[LDA] WZ InP: polycrystalline shear modulus in the Voigt-Reuss-Hill approximation = 33.43 GPa, E_VRH = 86.63 GPa, C11 = 118.9 GPa, C12 = 51.88 GPa, C13 = 39.16 GPa [lab value: InP (zincblende, F-43m): shear modulus = 36.5 GPa (isotropic polycrystal average), Young's modulus = 92 GPa (single crystal, 300 K, any direction within (111) plane, derived from measured elastic constants, ultrasound velocity)]
[PET-OMat-S (machine-learned potential)] SnWO5 in Pm: polycrystalline shear modulus in the Voigt-Reuss-Hill approximation = 63.25 GPa, E_VRH = 160.7 GPa